Formula  Space group  System  Method  Remark  Result
monoclinic HfO2  P21/c  Al on Hf's site next to a vacancy of O, on the O site with 3 Hf neighbours at a mean 2.08 Å, net spin 0 μB at charge +1 and 1 μB at charge 0  DFT-r2SCAN  such barriers missed their lab check, and real ones can be far lower  classical e⁻ capture barrier (CCD curve crossing, q_initial = +1) 0.00 eV; Marcus barrier for electron capture in charge state +1 0.00 eV
silanol-terminated SiO2 (α-cristobalite, (101) face) with 4.9 single ≡Si–OH sites per nm²  -  Cu atom (in C5H12CuNO; bonded to O and N, and to 2 O of the surface) of the adsorbed product of the step O-H* + Cu(dmap)2 → O-Cu(dmap)* + Hdmap (dmap = 1-dimethylamino-2-propoxo), adsorbate coverage of 0.61 per nm²  HSE06 ΔSCF on r²SCAN+rVV10 geometries  its lab check passed, but had no case like this; its calibration, in a metal, may not carry over; the product may have lower forms; about the mean of a spin-split line; less sure for a transition metal in a compound  EB(Cu 2p3/2) (adsorbate-free surface E_vac = 0, calibrated to one experimental line) 940.32 eV